First-principles data

formula, symmetry, case, theory, electronic DOS in a window of about ±0.4 eV centered on the Fermi energy [states/eV per atom]
NiTa2S6, -, "neutral S vacancy (next to 1 Ni and 2 Ta) in a sheet, 27-atom cell", PBEsol, 0.259
Pd8AuZn2, C2/m, -, HSE12, 0.395
NiPo, P63/mmc, "neutral Po vacancy, 32-atom cell", r²SCAN+rVV10, 0.646
Cu₆ScSi₂, P4/mmm, "substitutional Hf impurity at the Sc site (HfSc), 1-in-4 replacement", r²SCAN+SOC, 0.323